Computed values

Crystal  System  Method  Remark  Lower limit of log10 of the uptake rate on TiSi2(001) over that on SiO2 (150 °C)  Lower limit of log10 of the uptake rate on TiSi2(001) over that on SiO2 (250 °C)  Lower limit of log10 of the uptake rate on TiSi2(001) over that on SiO2 (350 °C)  Upper limit of log10 of the uptake rate on TiSi2(001) over that on SiO2 (150 °C)  Upper limit of log10 of the uptake rate on TiSi2(001) over that on SiO2 (250 °C)  Upper limit of log10 of the uptake rate on TiSi2(001) over that on SiO2 (350 °C)
clean C54-TiSi2(001) relative to a-SiO2 with a surface coverage of 4.1 OH nm⁻²  initial uptake of tricarbonyl(trimethylenemethane)ruthenium after the inhibitor 3-hexyne (100 Pa; a layer with a one-molecule gap in each cell wherever it stays), precursor at 10 Pa  transition-state theory on r2SCAN+rVV10 (no better than guessing on published processes)  this method missed its lab check on sticking probabilities; first steps on ideal surfaces, not a film's selectivity; one patch of a glass that a learned potential made; the limits are for a further step that takes 1 s or no time; the reference surface relaxed to a lower form; the slab has a lower form; this approach missed its lab check on selectivity; uptake on TiSi2(001) is rough  5.7  2.0  -0.5  7.6  8.8  10.3